Relaxed structures from a DFT study of gaseous YPhCl2; name: dichloro(phenyl)yttrium

They can include metastable forms and fragments. An ion may have rearranged or come apart. Learned potentials proposed many of the starting structures.

The neutral form of YPhCl2 (6 C, 2 Cl, 5 H and 1 Y atoms, singlet), relaxed in ωB97X-D3(BJ):
14
pbc="F F F"
Y 2.721 0.672 -0.06
C 0.111 0.747 0.386
C -1.261 0.842 0.661
C -2.089 -0.188 0.23
C -1.543 -1.284 -0.457
C -0.177 -1.35 -0.716
C 0.697 -0.328 -0.297
H 0.716 1.613 0.76
H -1.671 1.701 1.199
H -3.163 -0.145 0.427
H -2.202 -2.091 -0.792
H 0.218 -2.217 -1.255
Cl 4.123 -0.038 1.823
Cl 3.52 2.069 -1.91

The cation of YPhCl2 (6 C, 2 Cl, 5 H and 1 Y atoms, charge +1, doublet), relaxed in ωB97X-D3(BJ):
14
pbc="F F F"
Y 1.729 -0.091 0.366
C -0.21 1.228 -1.176
C -0.705 1.266 0.145
C -1.002 0.066 0.819
C -0.84 -1.181 0.187
C -0.344 -1.243 -1.132
C -0.05 -0.03 -1.736
H 0.042 2.149 -1.712
H -0.834 2.228 0.649
H -1.372 0.104 1.848
H -1.072 -2.105 0.725
H -0.196 -2.204 -1.637
Cl 2.276 -2.161 1.432
Cl 2.578 1.975 1.222

The anion of YPhCl2 (6 C, 2 Cl, 5 H and 1 Y atoms, charge -1, doublet), relaxed in ωB97X-D3(BJ):
14
pbc="F F F"
Y 2.807 -0.112 1.28
C -0.213 1.099 0.459
C -1.516 1.142 -0.055
C -2.061 0.01 -0.667
C -1.293 -1.154 -0.758
C 0.008 -1.176 -0.239
C 0.595 -0.056 0.39
H 0.184 2.011 0.926
H -2.107 2.062 0.021
H -3.079 0.036 -1.073
H -1.709 -2.048 -1.239
H 0.585 -2.106 -0.337
Cl 4.055 -1.929 0.072
Cl 3.744 2.22 1.22

The neutral form of YPhCl (6 C, 1 Cl, 5 H and 1 Y atoms, doublet), relaxed in ωB97X-D3(BJ):
13
pbc="F F F"
Y 2.96 0.896 0.119
C 0.419 0.345 0.979
C -0.887 0.051 1.4
C -1.795 -0.422 0.459
C -1.397 -0.593 -0.877
C -0.096 -0.293 -1.27
C 0.853 0.187 -0.345
H 1.108 0.72 1.772
H -1.187 0.188 2.444
H -2.819 -0.662 0.759
H -2.12 -0.966 -1.61
H 0.188 -0.435 -2.318
Cl 4.772 0.985 -1.513

The cation of YPhCl (6 C, 1 Cl, 5 H and 1 Y atoms, charge +1, singlet), relaxed in ωB97X-D3(BJ):
13
pbc="F F F"
Y 2.648 1.462 -0.124
C 0.48 0.501 0.806
C -0.685 -0.047 1.36
C -1.624 -0.586 0.489
C -1.397 -0.581 -0.899
C -0.231 -0.038 -1.427
C 0.739 0.523 -0.576
H 1.202 0.907 1.567
H -0.852 -0.054 2.44
H -2.544 -1.021 0.887
H -2.147 -1.014 -1.567
H -0.071 -0.053 -2.509
Cl 4.481 0.001 -0.446

The anion of YPhCl (6 C, 1 Cl, 5 H and 1 Y atoms, charge -1, singlet), relaxed in ωB97X-D3(BJ):
13
pbc="F F F"
Y 0.716 3.009 1.325
C -0.911 0.48 -0.316
C -1.121 -0.79 -0.866
C -0.136 -1.775 -0.743
C 1.051 -1.471 -0.069
C 1.237 -0.193 0.474
C 0.27 0.833 0.376
H -1.71 1.226 -0.436
H -2.055 -1.015 -1.395
H -0.292 -2.772 -1.169
H 1.832 -2.233 0.034
H 2.186 0.005 0.994
Cl -1.067 4.695 1.79
